Compound  Space group  Case  Functional  Calculated band gap [eV]  measured
RuCo<sub>2</sub>CuAl<sub>4</sub> (100) surface  I4/mmm  5.9 Å film  HSE03  0.00  -
PdZn<sub>5</sub>  -  (010) thin film, about 12 Å thick, with Mg for the outermost Zn  HSE  0.00  -
TaW<sub>2</sub>Mo (110) surface  F-43m  11.2 Å film  HSE  0.00  -
BaAsF (001) surface  Cmcm  8.7 Å film  HISS+SOC  0.00  -
Nb2W4Mo3  P-3m1  (10-10) surface, 7.8 Å film  HSE  0.00  -
Zn<sub>2</sub>In<sub>2</sub>O<sub>5</sub> (11-20) surface  R3m  3.4 Å film  HSEsol+SOC  2.50  Zn2In2O5 (phase not stated): band gap 2.9 eV (3.6e+20 carriers per cm³)
Zn2CdHgSe4  I-42m  -  Hartree-Fock  7.46  -
MgNiO<sub>3</sub>  R-3  -  GGA-PBEsol  1.08  -